{"compound": "monoclinic HfO2", "system": "defect pair of In replacing Hf and In replacing Hf, charge -1, spin 1/2, about C1 symmetry, nucleus: O with 2 Hf at 2.01 to 2.13 Å and 1 In at 2.11 Å, 2.78 Å from the atom with the most spin", "method": "DD-PBE0 on HSE06 geometries", "remark": "this charge is never the stable one", "isotropic ¹⁷O hyperfine coupling a [MHz]": -9.38, "axial ¹⁷O hyperfine coupling b (A∥ = a + 2b) [MHz]": -7.97, "quadrupole coupling eQVzz/h of ¹⁷O [MHz]": -2.36, "net spin on the atom (in its Voronoi cell) [electrons]": 0.044}
{"compound": "alpha-Al2O3", "space_group": "#167", "system": "defect pair of Ca replacing Al and Y replacing Al, charge 0, spin 1/2, about C1 symmetry, nucleus: O with 2 Al at 1.84 to 1.91 Å, 1 Y at 2.10 Å and 1 Ca at 2.23 Å, 2.26 Å from the atom with the most spin", "method": "DD-PBE0 on HSE06 geometries", "isotropic ¹⁷O hyperfine coupling a [MHz]": -59.0, "axial ¹⁷O hyperfine coupling b (A∥ = a + 2b) [MHz]": -43.0, "net spin on the atom (in its Voronoi cell) [electrons]": 0.253}